a Si vacancy near the interface of SiO2 on the polar faces of 4H-SiC, 3.8 Å into the 4H-SiC from interface 2, the C face, (000-1), of 4H-SiC against SiO2, at a site bonded to 4 C
functional: HSE06
remark: one site in one model; this method missed its lab check
A$_{iso}$(C$\bar{1}$3) at the site of maximum spin density, q = -2: 67.8 MHz